DFT results

| compound | symmetry | case | functional | remark | average electron effective mass [m_0] | experiment |
|---|---|---|---|---|---|---|
| CsAgAu2Se2 | C2/m | +0.8% biaxial strain in the (001) plane | DFT-PBEsol | doubtful | 0.39 | - |
| GaVO4 | Pnc2 | - | DFT-PBEsol | doubtful | 2.00 | - |
| Cs₂LiNF₆ | Fm3̄m | - | DFT-r2SCAN | - | 1.90 | - |
| face-centered cubic argon | - | - | PBEsol+D3+SOC | - | 0.57 | electron mass 0.45 m_e (solid, from Wannier series of methyl iodide impurity, impurity absorption spectra) |
| Lu₃AlO₆ | Cmc2₁ | - | DFT-PBEsol | - | 0.38 | - |
| icosahedral boron arsenide (B₆As) | - | +2.25% shear deformation between [0001] and [112̄0] | MS2 | - | 0.33 | - |
| ZrTi2Pt3Si3 | P3m1 | - | DFT-PBEsol | - | 0.47 | - |
| Ba3Mg4Zn2Sb6 | P31m | -2.4% uniaxial strain along [11-20], other dimensions held | DFT-r2SCAN | - | 0.32 | - |
| LaNiO6Cl | P312 | - | DFT-PBEsol | not the ground state; doubtful | 1.92 | - |
| ordered Hg₀.₂Zn₀.₈Te | R3m | uniaxial strain ∥ [0001]: +2% | WC | - | 0.05 | - |
| Rb2LiCrI6 | P-3m1 | - | DFT-PBEsol | doubtful | 0.95 | - |
| Tl2SnF2Cl4 | C2/m | -2% biaxial strain in the (001) plane | rev-vdW-DF2 | - | 0.78 | - |
| zinc-blende ZnTe | - | +1.2% shear deformation between [110] and [001] | PBEsol+D3(BJ) | - | 0.09 | unstrained ZnTe (cubic (Td), F-43m): electron mass 0.12 m_e (single crystal) |
| Mg₃HgZnSe₅ | R3m | - | TASK | - | 0.21 | - |
| Ga₄B₃As₇ | R3 | - | DFT-r2SCAN | - | 0.31 | - |
| TlNiAlF6 | P312 | +2.4% biaxial strain in the (0001) plane | DFT-PBEsol | - | 5.00 | - |
| K₂Li₂HfS₄ | C2/m | +1.12% shear deformation between [010] and [001] | DFT-HSE06 | doubtful | 0.53 | - |
| Pb₄GaNbO₈ | Cmmm | external pressure of 2 GPa | GAM | doubtful | 0.37 | - |
| carbon disulfide (CS₂) | P4₂/mnm | - | rVV10 | doubtful | 1.04 | - |
| Na₂InAlTe₄ | I4̄ | - | LDA+SOC | - | 0.18 | - |
| Ge₆SSe₃Te₂ | P3m1 | - | DFT-PBEsol | - | 0.14 | - |
| Pb₂Mg₂SSe₃ | P4mm | -1.5% biaxial strain parallel to (110) | GLLB-SC | - | 0.34 | - |
| C5H12O4 | I-4 | at 2 GPa | MS-B86bl | - | 0.80 | - |
| Pb₅MgSe₆ | C2/m | - | EV93 | doubtful | 0.22 | - |